DFT results

[r2SCAN ΔSCF] a-Ga2O3, Ga atom (with a share of the trapped electrons; neighbours O at 1.89, 1.98, 2.03 and 2.04 Å; nearest metal Ga at 2.45 Å; 1.5 Å from the defect) at an O vacancy (charge 0; the missing O was bonded to 3 Ga; nearest metals Ga at 1.4 Å, Ga at 1.5 Å, Ga at 2.3 Å, Ga at 3.2 Å and Ga at 3.6 Å) (remark: not checked against measurements; a learned potential made the glass): Ga 2p core-level binding energy shift relative to the Ga average in the defect-free film = -0.92 eV
[LAK ΔSCF on r2SCAN geometries] InGaZnO4 (amorphous, quench rate = 3 K/ps), Ga atom (with a share of the trapped electrons; neighbours O at 1.90, 1.91 and 1.93 Å; nearest metal Zn at 2.38 Å; 2.76 Å from the defect) at interstitial H (charge -1; as a hydroxyl; nearest metals Zn at 2.5 Å, Ga at 2.7 Å, Ga at 2.8 Å, Zn at 2.8 Å and In at 2.9 Å) (remark: not checked against measurements; a learned potential made the glass; metals trap two of the electrons, and in HSE06 such forms are almost never as stable as charge +1; without the cell's charged background, about 0.2 eV higher per unit of positive charge): Ga 2p core-level binding energy shift relative to the Ga average in the defect-free film = -0.71 eV
[r2SCAN ΔSCF on HSE06 geometries] all-amorphous HfO2-on-In3GaZn2O8 stack, Ga atom (bonded to 4 O at 1.81 to 1.87 Å; 1.0 Å into the amorphous In3GaZn2O8 from the interface) in a stack (remark: atoms' shifts narrowly missed their lab check; one small model of the interface): Ga 2p binding energy shift relative to the average inside the amorphous In3GaZn2O8 = -0.01 eV
[LAK ΔSCF on r2SCAN geometries] non-crystalline In–Ga–Zn oxide with [In]:[Ga]:[Zn] = 1:3:6, Ga atom (with a share of the trapped electrons; neighbours O at 1.86, 1.89 and 1.97 Å; nearest metal Ga at 2.58 Å; 1.31 Å from the defect) at an O vacancy (charge 0; the missing O was bonded to 2 Ga and 1 Zn; nearest metals Ga at 1.3 Å, Ga at 1.3 Å, Zn at 3.0 Å, Zn at 3.0 Å and Zn at 3.5 Å) (remark: not checked against measurements; a learned potential made the glass; includes a lasting rearrangement of the glass): Ga 2p core-level binding energy shift relative to the Ga average in the defect-free film = -0.49 eV
[PBEsol ΔSCF on HSE06 geometries] Al2O3 film on a cation-terminated (001) In0.5Ga0.5As substrate, Ga atom (bonded to 3 As at 2.38 to 2.45 Å; 3.1 Å from the defect's centre; 3.1 Å into the In0.5Ga0.5As from the interface) at an As vacancy (charge +1; 4.8 Å into the In0.5Ga0.5As from the interface) in a stack (remark: atoms' shifts narrowly missed their lab check; one small model of the interface; the alloy is an ordered stand-in): Ga 2p core-level shift relative to the same atom in the defect-free structure = 0.52 eV, Ga 2p binding-energy shift excluding final-state screening, vs. the same atom with no defect = 0.62 eV, final-state contribution to the Ga 2p core-level shift relative to the same atom without the defect = -0.10 eV
[HSE06 ΔSCF] all-amorphous Al2O3-on-InGa3Zn2O8 stack, Ga atom (bonded to 4 O at 1.79 to 1.95 Å; 2.2 Å from the defect's centre; 0.4 Å into the amorphous InGa3Zn2O8 from the interface) at an O vacancy with added 2 H (charge +4; 1.1 Å into the amorphous Al2O3 from the interface) in a stack (remark: atoms' shifts narrowly missed their lab check; one small model of the interface; includes a wider rearrangement of the stack; atoms move off their sites; the passivant doesn't stay bonded at the defect): Ga 2p core-level shift relative to the same atom in the defect-free structure = 1.04 eV
[LAK ΔSCF on r2SCAN geometries] amorphous In-Ga-Zn oxide (In:Ga:Zn = 1:1:4), Ga atom (neighbours O at 1.81, 1.87 and 1.89 Å; H at 1.53 Å; nearest metal Ga at 3.04 Å; 1.53 Å from the defect) at interstitial H (charge -1; as H on metal; nearest metals Ga at 1.5 Å, In at 2.3 Å, Zn at 2.5 Å, Zn at 2.5 Å and Zn at 3.1 Å) (remark: not checked against measurements; a learned potential made the glass; usually not the lowest form at this charge; includes a lasting rearrangement of the glass; without the cell's charged background, about 0.2 eV higher per unit of positive charge): Ga 2p core-level binding energy shift relative to the Ga average in the defect-free film = -0.40 eV
[LAK ΔSCF on r2SCAN geometries] non-crystalline In–Ga–Zn oxide with [In]:[Ga]:[Zn] = 1:3:2, Ga atom (with a share of the trapped electrons; neighbours O at 1.88, 1.90 and 2.03 Å; nearest metal Zn at 2.47 Å; 1.57 Å from the defect) at an O vacancy holding one H (charge -1; as H on metal; the missing O was bonded to 1 Ga and 3 Zn; nearest metals Ga at 1.6 Å, Zn at 1.6 Å, Ga at 2.0 Å, Ga at 3.2 Å and Ga at 3.3 Å) (remark: not checked against measurements; a learned potential made the glass; it may ionize in a larger cell; metals trap two of the electrons, and in HSE06 such forms are almost never as stable as charge +1; without the cell's charged background, about 0.2 eV higher per unit of positive charge): Ga 2p core-level binding energy shift relative to the Ga average in the defect-free film = -0.85 eV
[r2SCAN ΔSCF] non-crystalline In–Ga–Zn oxide with [In]:[Ga]:[Zn] = 5:1:6, Ga atom (neighbours O at 1.81, 1.82 and 1.84 Å; H at 1.65 Å; nearest metal In at 3.10 Å; 1.65 Å from the defect) at an O vacancy holding one H (charge +1; as H on metal; the missing O was bonded to 1 In, 1 Ga and 1 Zn; nearest metals Ga at 1.8 Å, In at 2.0 Å, Zn at 2.8 Å, In at 3.4 Å and Zn at 3.7 Å) (remark: not checked against measurements; a learned potential made the glass; without the cell's charged background, about 0.2 eV higher per unit of positive charge): Ga 2p core-level binding energy shift relative to the Ga average in the defect-free film = 0.46 eV
[LAK ΔSCF on r2SCAN geometries] amorphous Ga-Zn oxide (Ga:Zn = 5:1), Ga atom (with a share of the trapped electrons; neighbours O at 1.87, 1.90 and 1.92 Å; nearest metal Ga at 2.47 Å; 3.35 Å from the defect) at interstitial H (charge -1; as a hydroxyl; nearest metals Ga at 2.4 Å, Ga at 2.4 Å, Zn at 2.9 Å, Ga at 2.9 Å and Ga at 3.3 Å) (remark: not checked against measurements; a learned potential made the glass; metals trap two of the electrons, and in HSE06 such forms are almost never as stable as charge +1; without the cell's charged background, about 0.2 eV higher per unit of positive charge): Ga 2p core-level binding energy shift relative to the Ga average in the defect-free film = -0.55 eV
[r2SCAN ΔSCF] wurtzite gallium(III) nitride, As-F pair (As_N–F_i), charge -1, atom: Ga with 1 F at 1.87 Å, 3 N at 2.00 to 2.02 Å and 1 As at 2.24 Å, 1.9 Å from the defect (remark: such values missed their lab check, which had only other elements): Ga 2p core-level shift relative to the perfect crystal = -0.73 eV, initial-state term of ΔEB(Ga 2p) (defective minus perfect crystal) = -0.63 eV, core-hole screening component of the gallium 2p XPS chemical shift vs. the defect-free crystal = -0.10 eV
[LAK ΔSCF on r2SCAN geometries] amorphous In-Ga oxide (In:Ga = 1:1), metal atom (of those within 4 Å) whose 1s level changes most at interstitial H (charge +1) (remark: not checked against measurements; a learned potential made the glass; without the cell's charged background, about 0.2 eV higher per unit of positive charge; some sites include a lasting rearrangement of the glass): site-averaged Ga 2p CLS (6 Ga sites, site BE minus mean Ga BE in the defect-free film) = 0.27 eV, lowest shift in Ga 2p core-electron binding energy (ΔCEBE) among 6 gallium sites, measured from the gallium mean in the defect-free film = -0.19 eV, maximum ΔEB(Ga 2p) over 6 Ga-occupied sites, referenced to the mean for Ga in the defect-free film = 0.59 eV, site-averaged In 3d CLS (10 In sites, site BE minus mean In BE in the defect-free film) = 0.40 eV, lowest shift in In 3d core-electron binding energy (ΔCEBE) among 10 indium sites, measured from the indium mean in the defect-free film = 0.03 eV, maximum ΔEB(In 3d) over 10 In-occupied sites, referenced to the mean for In in the defect-free film = 0.77 eV
[HSE06 ΔSCF on r2SCAN geometries] zinc blende gallium(III) arsenide [F-43m], Si-on-Ga substitution (SiGa), charge +1, atom: Ga with 4 As at 2.44 to 2.49 Å, 4.0 Å from the defect (remark: such values missed their lab check, which had only other elements; one k-point can split like atoms by about 0.3 eV): Ga 2p core-level shift relative to the perfect crystal = 0.28 eV
[HSE06 ΔSCF on r2SCAN geometries] non-crystalline In–Ga–Zn oxide with [In]:[Ga]:[Zn] = 1:4:1, Ga atom (with a share of the trapped electrons; neighbours O at 1.90, 1.90 and 1.91 Å; nearest metal Ga at 2.46 Å; 1.57 Å from the defect) at an O vacancy (charge 0; the missing O was bonded to 1 In and 2 Ga; nearest metals Ga at 1.3 Å, Ga at 1.6 Å, In at 2.2 Å, In at 3.4 Å and Ga at 3.4 Å) (remark: not checked against measurements; a learned potential made the glass): Ga 2p core-level binding energy shift relative to the Ga average in the defect-free film = -0.27 eV
[r2SCAN ΔSCF on HSE06 geometries] pseudomorphic Al0.25Ga0.75N on GaN(0001), Ga atom (bonded to 1 H at 1.84 Å and 4 N at 1.98 to 2.04 Å; bonded to the added H; 4.2 Å into the Al0.25Ga0.75N from the interface at the Ga face (0001) of GaN) (the higher in binding energy of 2 such) at interstitial H (charge -1; 4.8 Å into the Al0.25Ga0.75N from the interface at the Ga face (0001) of GaN) in a stack (remark: atoms' shifts narrowly missed their lab check; one small model of the interface; the alloy is an ordered stand-in): Ga 2p core-level shift relative to the same atom in the defect-free structure = -0.70 eV